Computed values

Formula & Space group & System & Theory & Result \\
\hline
Ti$_{3}$Mo$_{3}$Al$_{2}$ & R32 & - & DFT (PBEsol) & density of states within about 0.2 eV of the Fermi level 1.165 states/eV per atom; shear modulus (Hill average) 60.50 GPa; Young's modulus (Hill average) 162.3 GPa; elastic constant C11 247.4 GPa; elastic constant C12 134.5 GPa; elastic constant C13 127.3 GPa \\
C15 Au$_{2}$Na & - & fixed Au$_{2}$Pb cell & DFT (PBEsol) & density of states within about 0.2 eV of the Fermi level 0.246 states/eV per atom \\
hcp scandium & P6$_{3}$/mmc & - & DFT-LDA & density of states within about 0.2 eV of the Fermi level 1.839 states/eV per atom; mean Fermi velocity 2.585 10⁵ m/s \\
VZrCSi & P4/mmm & - & LDA (VWN) & density of states within about 0.2 eV of the Fermi level 0.584 states/eV per atom; mean Fermi velocity 3.159 10⁵ m/s \\